Q: What does r²SCAN give for Ba3Ti3O6(BO3)2 (P31m, No. 157)?
A: The hydrostatic piezoelectric coefficient is 25.3 pC/N, the least principal strain coefficient in a field along the polar axis is -11.0 pC/N, the largest piezoelectric shear coefficient is 48.1 pC/N and the largest coupling of a shear thickness vibration is 28.5 %.